DFT results

According to RPBE, SnPd2Li (Fm-3m) (remark: not checked against measurements; the lattice has imaginary phonons at 295 K in one or more functionals) has a ballistic conductance per area (across the (001) plane) of 0.876 ×10¹⁵ S/m², a ballistic conductance per area (across the (110) plane) of 0.861 ×10¹⁵ S/m², a ballistic conductance per area (across the (111) plane) of 0.877 ×10¹⁵ S/m² and a ballistic conductance per area (mean over all planes) of 0.869 ×10¹⁵ S/m².
According to scalar-relativistic r2SCAN, an isolated K⁰–Ti⁰ atom pair (lowest unrestricted SCF solution located) has a net number of unpaired spins (1.1 Å apart) of 3, a net number of unpaired spins (1.2 Å apart) of 3, a net number of unpaired spins (1.3 Å apart) of 3, a net number of unpaired spins (1.4 Å apart) of 3, a net number of unpaired spins (1.5 Å apart) of 3 and a net number of unpaired spins (1.6 Å apart) of 3.
According to RPBE//rev-vdW-DF2, TiCl3* → TiCl2* + Cl* on Si-terminated C54-TiSi2(111) (13.2 preadsorbed Si/nm²) (1.36 nm² of surface per periodic cell) (remark: this method puts whole depositions too far uphill; the surface itself rearranges; an adsorbed state may be short-lived; the search may have missed a lower arrangement of the layer) has a reaction energy (each species adsorbed separately) of -0.03 eV.
According to PBE0-D3(BJ), the gas-phase reaction Sr(iPr-amd)2 → Sr(iPr-amd) + iPr-amd (iPr-amd: N,N'-diisopropylacetamidinato) (remark: not checked against measurements) has a bond dissociation enthalpy at 298 K of 386.3 kJ/mol and a reaction entropy at 298 K and 1 bar of 206 J/(mol K).